EtSH adsorbed on fluorinated anatase TiO2(101), with 5.2 terminal F and 5.2 bridging F per nm², coverage 0.86 per nm², intact by rev-vdW-DF2//r2SCAN+rVV10 (remark: not checked against measurements; the gap nearly closes, so it's sensitive to the cell and method) → adsorption energy (negative if bound) -0.36 eV
CaHfO$_{3}$ with the perovskite structure, (111) film at 0% biaxial strain, space group P21/c by DFT (PBEsol) (remark: not checked against measurements) → strain energy E$_{strain}$ relative to the zero-stress cell 11.0 meV per formula unit, average in-plane stress σ$_{avg}$ (> 0 for tension) 1.6 GPa
isolated Sc⁰–Sc⁰ atom pair, lowest electronic state found, relative to the separate atoms by scalar-relativistic ωB97M-V (remark: not checked against measurements) → interaction energy ΔE$_{int}$ at 1.1 Å 52.31 eV, interaction energy ΔE$_{int}$ at 1.2 Å 34.78 eV, interaction energy ΔE$_{int}$ at 1.3 Å 23.01 eV, interaction energy ΔE$_{int}$ at 1.4 Å 14.84 eV, interaction energy ΔE$_{int}$ at 1.5 Å 9.383 eV, interaction energy ΔE$_{int}$ at 1.6 Å 5.721 eV
a free-standing (100) film of 10 cation layers cut from tetragonal (P42/nmc) Hf0.5Zr0.5O2, indexed on a 3.6 × 3.6 × 5.2 Å cell, Hf and Zr in alternate planes, bare by r2SCAN+rVV10 (remark: not checked against measurements; it may have no barrier to the lower form; only metastable; the k-mesh can miss a band edge) → E$_{vac}$ − E$_{VBM}$ averaged over both surfaces 6.16 eV, χ (mean of both faces) 2.47 eV, calculated band gap E$_{g}$ (counting any surface states) 3.69 eV
Cu2O (Pn-3m), Ge on Cu's site by DD-RSH-CAM (remark: this charge state isn't settled) → nearest-neighbour Ge–O distance, charge state +1 1.88 Å, germanium displacement from the lattice site in the +1 charge state 0.69 Å, nearest-neighbour Ge–O distance, charge state 0 2.10 Å, germanium displacement from the lattice site in the 0 charge state 0.14 Å, nearest-neighbour Ge–O distance, charge state -1 1.71 Å, germanium displacement from the lattice site in the -1 charge state 0.43 Å
the aqueous cleavage of the Y-O bond of YF2(H2O)-OY(OH)2(H2O) (a cluster model of Y2O3) by HF, 3 further explicit waters, etchant at 1 mol/L, a path on which the metal first binds the new group by PBE0-D3(BJ)/SMD//B3LYP-D4 (remark: this method missed its lab check; the change with temperature is unreliable; the metal has fewer neighbors than in many solids, so may react far more easily than its film; the metal may hold too few waters; ωB97M-V's barriers on metals are below measured ones; forms with a further bridge, which can be much lower, were left out) → common logarithm of the transition-state theory (TST) rate per bond per second in 1 molar etchant at 80 °C 7.2
Mn-decorated (10$\bar{1}$1)[1$\bar{2}$10] symmetric tilt grain boundary in hcp Ru, substituting for Ru, 1.52 solute atoms per nm² by r2SCAN meta-GGA (remark: the functionals differ on the solute's moment) → magnetic moment at the Mn solute site 2.97 μB
hafnia (HfO$_{2}$), O primary knock-on atom (PKA), monoclinic baddeleyite structure, axes a < b < c, β = 99°, bonded to 4 Hf, 192-atom cell at 0 K, kicked about 3° off [001], 50° from pointing at a bonded neighbour, on a line that passes 0.2 Å from the O atom 2.6 Å ahead by r2SCAN molecular dynamics → highest kinetic energy reached by any atom except the primary knock-on atom after a recoil of 11.9 eV 3.3 eV, highest kinetic energy reached by any atom except the primary knock-on atom after a recoil of 17.2 eV 4.7 eV, highest kinetic energy reached by any atom except the primary knock-on atom after a recoil of 18.8 eV 4.7 eV